Calculated properties

At the SevenNet-l3i5 (machine-learned potential) level, a F-for-O substitution in BiBa3NaO6 (#167) (substituted fraction x = 1/24) shows a substitution energy E_sub of -2.0 eV. According to DFT-HSE06, a F-for-C substitution in copper(I) tetracyanoborate (CuBC4N4) (#215) (substituted fraction x = 1/16) (remark: doubtful: this method may have relaxed the cell to another structure than the given one) has a substitution energy E_sub of 2.3 eV. According to DFT-r2SCAN, a Zn-for-Cu substitution in CuPd2Mg (#12) (substituted fraction x = 1/8) has a substitution energy E_sub of -0.8 eV. At the DFT-PBEsol level, an In-for-Ga substitution in ordered CaGa0.5Al0.5 (#63) (substituted fraction x = 1/8) shows a substitution energy E_sub of 0.2 eV. At the r2SCAN-L level, a Sb-for-Pt substitution in 1T-platinum(IV) selenide (substituted fraction x = 1/9) (remark: doubtful: it includes the strain energy of another functional's geometry) shows a substitution energy E_sub of 0.8 eV. At the PET-OMat-S (machine-learned potential) level, a Sb-for-Ge substitution (site 1 of 2) in Co4HfGe6 (#121) (substituted fraction x = 1/18) shows a substitution energy E_sub of 0.9 eV. According to r2SCAN+rVV10, a Hf-for-Zr substitution (12-fold site) in Ni4Zr3Si4 (#71) (substituted fraction x = 1/9) has a substitution energy E_sub of 0.1 eV. At the PET-OMat-S (machine-learned potential) level, Sr substituting for U in UIr2Si2 (I4/mmm) (1 in 6) shows a substitution energy E_sub of 0.1 eV. At the rVV10 level, a S-for-Se substitution (site 1 of 4) in MoNbTi2Se8 (#1) (substituted fraction x = 1/32) shows a substitution energy E_sub of -0.5 eV. According to DFT-HSE06, an As-for-S substitution in ordered Ti2CS0.5Se0.5 (#187) (substituted fraction x = 1/4) has a substitution energy E_sub of 1.6 eV. According to DFT (LDA), a Pt-for-Fe substitution (15-fold site) in eta-Fe5Si3 (substituted fraction x = 1/20) (remark: doubtful: it includes the strain energy of another functional's geometry) has a substitution energy E_sub of -0.2 eV. According to DFT-HSE06, a Sn-for-Nb substitution (6-fold site) in Nb3B2 (#127) (substituted fraction x = 1/18) has a substitution energy E_sub of 4.3 eV. According to PET-OMat-S (machine-learned potential), a Pd-for-Au substitution (14-fold site) in CuAu3Mg4 (#166) (substituted fraction x = 1/12) has a substitution energy E_sub of -0.2 eV. At the TM level, a Cu-for-Au substitution in GaAu2Zr (#225) (substituted fraction x = 1/16) (remark: doubtful: it includes the strain energy of another functional's geometry) shows a substitution energy E_sub of 0.4 eV. According to DFT (LDA), a Ge-for-Al substitution (4-fold site) in Al6AgCa (#123) (substituted fraction x = 1/24) (remark: doubtful: it includes the strain energy of another functional's geometry) has a substitution energy E_sub of 0.4 eV. According to DFT-r2SCAN, Bi substituting for Sn (site 6 of 6) in Si7GeSn6 (Imm2) (1 in 12) has a substitution energy E_sub of 1.1 eV.